{"compound": "interstitial O near the Al2O3–GaAs(001) interface (Ga-terminated GaAs)", "system": "2.4 Å into the GaAs from interface 2, the lower cation-terminated (001) face of GaAs against Al2O3, bonded to 1 As + 1 Ga at charge 0, bonded to 4 Ga at charge -2", "method": "HISS", "remark": "one site in one model; a metastable level in HSE06; its depth differs with its charge; the same calculation in HSE06 missed its lab check", "-1/-2 trap level above the GaAs valence band edge [eV]": 0.27}
{"compound": "near-interface H_i at the GaAs(001)/pseudomorphic In0.5Ga0.5P interface", "system": "0.4 Å into the GaAs from interface 1, bonded to 1 P at charge +1, bonded to 1 Ga at charge -1", "method": "r2SCAN", "remark": "one site in one model; a metastable level in HSE06; its depth differs with its charge; the same calculation in HSE06 missed its lab check", "0/-1 trap level above the GaAs valence band edge [eV]": 0.30}
{"compound": "near-interfacial arsenic vacancy in the HfO2/GaAs(110) system", "system": "3.1 Å into the GaAs from interface 1, the upper (110) face of GaAs against HfO2, at a site bonded to 4 Ga", "method": "HISS", "remark": "one site in one model; the defect moves or rebonds away from this site; the same calculation in HSE06 missed its lab check", "+1/-1 trap level above the GaAs valence band edge [eV]": 0.86}
{"compound": "vacant As site close to the coherent, pseudomorphic Al0.25Ga0.75As/GaAs(001) interface", "system": "0.7 Å into the GaAs from interface 1, at a site bonded to 4 Ga", "method": "r2SCAN", "remark": "one site in one model; one charge is only metastable; the same calculation in HSE06 missed its lab check", "+3/+2 trap level above the GaAs valence band edge [eV]": -0.17, "+3/+1 trap level above the GaAs valence band edge [eV]": -0.29, "+2/+1 trap level above the GaAs valence band edge [eV]": -0.41}